First-principles data

| Compound | Symmetry | Case | Theory | Result |
|---|---|---|---|---|
| In2Al2P3As | P-4m2 | - | DFT (LDA) | heat of formation -0.4 eV per atom |
| AuCuInGaTe$_{4}$ | I$\bar{4}$ | - | DFT-r2SCAN | V/N 30 Å³ per atom |
| Sr2LaNbO6 | C2/m | - | r²SCAN+D3(BJ) | lowest zone-center optical phonon frequency (negative if imaginary) 20.60 cm^-1; ⟨ε$_{∞}$⟩ 4.298; isotropically averaged refractive index n(λ → ∞) 2.073 |
| K$_{2}$GeBr$_{4}$ | C2/m | (001) in-plane biaxial strain of +1% | r²SCAN+D3(BJ) | calculated band gap 2.6 eV |
| MgCd$_{4}$SeS$_{4}$ | I$\bar{4}$ | - | PBEsol+D3(BJ) | conduction-band effective mass 0.15 m0 |
| Pd$_{2}$GeSi | P4mm | - | PET-MAD-S 1.6 (machine-learned potential) | compression modulus 127 GPa |
| NiSe$_{6}$Br$_{2}$ | P$\bar{1}$ | - | r²SCAN+rVV10 | V/N 26 Å³ per atom |
| Mo4Al3Pt | Fmm2 | - | DFT-PBEsol | heat of formation -0.2 eV per atom |